Calculated properties

Q: What does DD-r²SCANH give for monoclinic GeMg8O16Si3 [Pm, No. 6]?
A: The calculated minimum direct band gap is 8.298 eV and the median optical excitation energy is 16.47 eV.

Q: What does rVV10 give for monoclinic C5H8NO3PS [P21/c, No. 14]?
A: The calculated minimum direct band gap is 2.290 eV.